First-principles data

HfTa2VC2 (Pm)
functional: DFT-PBEsol
V/N: 13.4 Å³/atom